Ru2Zn3 [P4_132, cubic] was studied in r2SCAN meta-GGA, where its ωp equals 2.49 eV, its rms Fermi velocity ⟨v_F²⟩^(1/2) equals 2.89 ×10⁵ m/s and its bulk resistivity × electron mean free path equals 25.1 ×10⁻¹⁶ Ω m². Co3CrS4 [P-43m] was studied in r2SCAN with spin–orbit coupling, where its magnetocrystalline anisotropy coefficient equals 0.036 MJ/m³ and its E_MAE equals 0.0081 meV per magnetic atom. Within r2SCAN meta-GGA, Co12Zn2P7 [P-6, hexagonal] is found to have a magnetization of 0.12 T and a spin polarization at the Fermi level of -1 %. Within r2SCAN+rVV10, Ta2PtTe6 [C2/m, monoclinic] is found to have a shear modulus of elasticity of 14.8 GPa, a modulus of elasticity in tension of 39.4 GPa, a Poisson's ratio of 0.33, a D_calc of 8.92 g/cm3, a bulk modulus of 35.2 GPa and an A^U of 3.6. Within r2SCAN meta-GGA, half-Heusler TiPdSn is found to have a Bader partial charge averaged over Ti sites of 1.47 e, a Bader partial charge averaged over Pd sites of -1.46 e and a Bader partial charge averaged over Sn sites of 0.00 e. BaAg2Te2 [Pnma, orthorhombic] was studied in r2SCAN+rVV10, where its silver 4d occupation number per atom equals 9.9, its centroid of the occupied Ag 4d PDOS (E_VBM = 0) equals -4.38 eV, its barium 5p occupation number per atom equals 6.0, its centroid of the occupied Ba 5p PDOS (E_VBM = 0) equals -13.73 eV, its tellurium 5s occupation number per atom equals 1.8 and its centroid of the occupied Te 5s PDOS (E_VBM = 0) equals -11.14 eV. Within r2SCAN+rVV10, C10H8Cl2CuN2 [P-1] is found to have an elastic stiffness C24 of -1.7 GPa, an elastic stiffness C25 of 0.3 GPa, an elastic stiffness C26 of -8.4 GPa, an elastic stiffness C34 of 7.0 GPa, an elastic stiffness C35 of 9.5 GPa and an elastic stiffness C36 of 3.3 GPa. TiTa2Ir9 [P4/mmm, tetragonal] was studied in r2SCAN meta-GGA, where its PDOS(EF) of titanium 3d orbitals per eV per atom of Ti equals 0.19, its PDOS(EF) of tantalum 5d orbitals per eV per atom of Ta equals 0.15 and its PDOS(EF) of iridium 5d orbitals per eV per atom of Ir equals 0.42. Mg7InGa5 [Imm2, orthorhombic] was studied in r2SCAN meta-GGA, where its electron population outside the atomic regions per formula unit equals 0.14. La4Pd12Sn [Im-3m, cubic] was studied in r2SCAN meta-GGA, where its PDOS(EF) of lanthanum 5d orbitals per eV per atom of La equals 0.29, its PDOS(EF) of lanthanum 4f orbitals per eV per atom of La equals 0.040, its PDOS(EF) of palladium 4d orbitals per eV per atom of Pd equals 0.13, its PDOS(EF) of tin 5s orbitals per eV per atom of Sn equals 0.017 and its PDOS(EF) of tin 5p orbitals per eV per atom of Sn equals 0.70. Within r2SCAN+U, Cs2U3PuO12 [R-3m, rhombohedral] is found to have a magnetic moment at the Pu site of 3.54 μB. Within HSE06 hybrid DFT, RbZn2(SeO3)2(OH) [P-1, triclinic] is found to have a calculated smallest direct band-gap energy Eg,dir of 5.95 eV and a calculated Eg (with SOC) of 5.81 eV. Ra2As6O11 [P1, triclinic] was studied in r2SCAN meta-GGA, where its mean Bader atomic volume of radium equals 27.9 Å^3, its mean Bader atomic volume of arsenic equals 18.4 Å^3 and its mean Bader atomic volume of oxygen equals 15.3 Å^3. CoAlSi [F-43m, cubic] was studied in r2SCAN meta-GGA, where its unscreened Drude plasma energy equals 6.81 eV, its ħω of the lowest plasmon equals 2.89 eV, its extent of the optically clear region above the plasmon energy equals 0.00 eV, its −ε′/ε″ (633 nm) equals 0.77, its solar energy absorption of an opaque layer equals 34 % and its T_vis of a 10 nm film equals 38 %. Hf6AuAs2 [P-62m, hexagonal] was studied in r2SCAN meta-GGA, where its L* value equals 78, its CIELAB a* equals -1, its CIELAB b* equals 4 and its colour coordinate C* (CIELAB) equals 4. Ba2S [P4/nmm, tetragonal] was studied in r2SCAN+rVV10 (remark: metallic, and in good metals electrons carry most of the heat), where its bulk-to-shear modulus ratio equals 1.56, its longitudinal sound velocity equals 3.25 km s⁻¹, its vt equals 1.91 km s⁻¹, its Debye-averaged speed of sound equals 2.12 km s⁻¹, its θD equals 180 K and its minimum lattice contribution to the thermal conductivity equals 0.32 W/(m·K).